## Pd$_3$Sn (Fm-3m, no. 225)
optB88-vdW results
DOS near E$_F$ (about ±0.2 eV): 0.419 states/eV per atom
mean Fermi velocity ⟨v$_F$⟩: 8.349 10⁵ m/s

## Zr$_3$AlN (Cmcm, no. 63), -0.8% (010) biaxial strain
r²SCAN results
DOS near E$_F$ (about ±0.2 eV): 0.539 states/eV per atom
strain energy per atom: 2.090 meV/atom
⟨σ$_∥$⟩ (tension positive): -2.304 GPa

## LaBiS (P4/nmm, no. 129), -1.6% (001) biaxial strain
LAK results
remark: doubtful: the k-mesh, or the interpolation on it, may be too coarse
DOS near E$_F$ (about ±0.2 eV): 0.077 states/eV per atom

## Nb$_8$Au (I4/mmm, no. 139), -1% (001) biaxial strain
HSE06 results
DOS near E$_F$ (about ±0.2 eV): 0.714 states/eV per atom
strain energy per atom: 3.011 meV/atom
⟨σ$_∥$⟩ (tension positive): -2.752 GPa

## Fe$_2$Co$_3$Ni$_4$ (C2/m, no. 12)
GGA-PBEsol results
DOS near E$_F$ (about ±0.2 eV): 0.904 states/eV per atom
electron spin polarization in an energy window around E$_F$: -62.80 %
largest atomic spin magnetic moment: 2.650 μB

## Ca$_2$TiSnPN$_3$ (Pm, no. 6), -2.4% (001) biaxial strain
BLYP results
DOS near E$_F$ (about ±0.2 eV): 0.081 states/eV per atom

## ScWNi (Imma)
MGGAC results
DOS near E$_F$ (about ±0.2 eV): 0.866 states/eV per atom
electron spin polarization in an energy window around E$_F$: 20.07 %
largest atomic spin magnetic moment: 0.468 μB

## Rh$_4$AuPb$_3$ (P4/mmm, no. 123)
r²SCAN results
DOS near E$_F$ (about ±0.2 eV): 0.392 states/eV per atom

## Ta$_7$W (C2/m, no. 12), [010]–[001] shear strain: +6.75%
r²SCAN results
DOS near E$_F$ (about ±0.2 eV): 1.090 states/eV per atom
strain energy per atom: 17.01 meV/atom
tangential stress: 4.525 GPa

## NiCu$_4$Al$_5$ (P3m1, no. 156)
r²SCAN results
DOS near E$_F$ (about ±0.2 eV): 0.353 states/eV per atom

## BaYMn$_4$P$_4$ (P4/mmm, no. 123), under 1.5 GPa
LDA results
DOS near E$_F$ (about ±0.2 eV): 0.883 states/eV per atom
electron spin polarization in an energy window around E$_F$: -14.69 %
largest atomic spin magnetic moment: 0.390 μB

## KMn$_2$S$_2$ (I4/mmm, no. 139)
PBEsol+SOC results
remark: doubtful
DOS near E$_F$ (about ±0.2 eV): 0.688 states/eV per atom

## TiNbRu$_2$Co$_2$ (Imm2, no. 44)
r2SCAN+rVV10 results
DOS near E$_F$ (about ±0.2 eV): 1.161 states/eV per atom

## TiTaCo$_3$Ir (R3m, no. 160)
r²SCAN results
DOS near E$_F$ (about ±0.2 eV): 0.913 states/eV per atom
electron spin polarization in an energy window around E$_F$: -23.26 %
largest atomic spin magnetic moment: 1.611 μB

## Co$_3$PdNi$_4$ (C2/m, no. 12), -2% (100) biaxial strain
r²SCAN results
DOS near E$_F$ (about ±0.2 eV): 0.848 states/eV per atom
electron spin polarization in an energy window around E$_F$: -69.77 %
largest atomic spin magnetic moment: 1.949 μB

## elemental selenium (Se) (C2/m, no. 12)
r2SCAN+D3(BJ) results
remark: doubtful
DOS near E$_F$ (about ±0.2 eV): 0.110 states/eV per atom

## UNi$_5$Al$_2$ (I4/mmm, no. 139)
r2SCAN-L results
DOS near E$_F$ (about ±0.2 eV): 0.864 states/eV per atom
electron spin polarization in an energy window around E$_F$: 65.88 %
largest atomic spin magnetic moment: 1.577 μB

## KReBr$_6$ (R-3, no. 148), -1% (0001) biaxial strain
GGA-PBEsol results
DOS near E$_F$ (about ±0.2 eV): 0.528 states/eV per atom
electron spin polarization in an energy window around E$_F$: 99.71 %
largest atomic spin magnetic moment: 1.443 μB
strain energy per atom: 0.784 meV/atom
⟨σ$_∥$⟩ (tension positive): -0.297 GPa

## B2 PtAl
rSCAN results
remark: doubtful: the average over energy may be far from the value at the Fermi level itself, and can even change the other way
DOS near E$_F$ (about ±0.2 eV): 0.307 states/eV per atom

## RaCrF$_6$ (R-3m, no. 166)
LAK results
DOS near E$_F$ (about ±0.2 eV): 0.619 states/eV per atom
electron spin polarization in an energy window around E$_F$: 100 %
largest atomic spin magnetic moment: 2.065 μB

## Na$_2$MoF$_6$ (P-31m, no. 162)
GGA-PBEsol results
DOS near E$_F$ (about ±0.2 eV): 0.885 states/eV per atom
electron spin polarization in an energy window around E$_F$: 100 %
largest atomic spin magnetic moment: 1.688 μB

## W3Co2Al3 (P-62m), on the lattice of Ti3Co2Al3
optB88-vdW results
DOS near E$_F$ (about ±0.2 eV): 0.830 states/eV per atom

## Pd5Ag (C2/m), +1% biaxial strain in the (001) plane
HSE06 results
DOS near E$_F$ (about ±0.2 eV): 1.106 states/eV per atom

## SrNbO$_3$ (Pm-3m, no. 221), cell parameters taken from SrRuO$_3$
r²SCAN results
DOS near E$_F$ (about ±0.2 eV): 0.220 states/eV per atom

## Ta$_5$Cr$_3$ (P4/mmm, no. 123)
GGA-PBEsol results
DOS near E$_F$ (about ±0.2 eV): 1.089 states/eV per atom

## rock-salt cadmium(II) telluride (Fm-3m, no. 225), -1.5% (110) biaxial strain
LDA results
DOS near E$_F$ (about ±0.2 eV): 0.491 states/eV per atom
mean Fermi velocity ⟨v$_F$⟩: 5.784 10⁵ m/s

## tetragonal cerium ruthenium phosphide (CeRu2P2) (I4/mmm, #139)
LDA results
DOS near E$_F$ (about ±0.2 eV): 0.908 states/eV per atom

## Zr$_2$MnIr$_2$CoAl$_2$ (P-4m2, no. 115)
r²SCAN results
DOS near E$_F$ (about ±0.2 eV): 0.413 states/eV per atom
electron spin polarization in an energy window around E$_F$: 45.71 %
largest atomic spin magnetic moment: 3.945 μB

## niobium gallium carbide MAX phase, [11-20] axis strained uniaxially by +1.6%
MGGAC results
DOS near E$_F$ (about ±0.2 eV): 0.422 states/eV per atom

## In$_4$NSb$_3$ (Pmm2, no. 25)
PBEsol+D3(BJ) results
DOS near E$_F$ (about ±0.2 eV): 0.138 states/eV per atom

## Y$_6$In$_2$N (Fm-3m, no. 225)
v2-sregTM results
remark: doubtful
DOS near E$_F$ (about ±0.2 eV): 0.740 states/eV per atom

## FePt$_5$ (P4/mmm, no. 123)
WC results
DOS near E$_F$ (about ±0.2 eV): 1.314 states/eV per atom
electron spin polarization in an energy window around E$_F$: 3.49 %
largest atomic spin magnetic moment: 2.918 μB